Calculated properties

MgZnSi<sub>2</sub>O<sub>6</sub> (space group Cm) (+2% uniaxial strain along [010]) was studied in PBEsol, where its mean atomic volume equals 10 A^3/atom.